Simulation summary

## Ti₃InN [Cmmm]
r2SCAN meta-GGA results
elastic modulus c44: 42.6 GPa

## SrMg₂AuGa [I4mm]
r2SCAN meta-GGA results
EFG V_zz (Au): -15.8 ×10²¹ V/m²
η_Q(Au): 0.00
Au NQCC (absolute value): 209 MHz
highest zero-field quadrupole resonance frequency of the Au nuclei: 105 MHz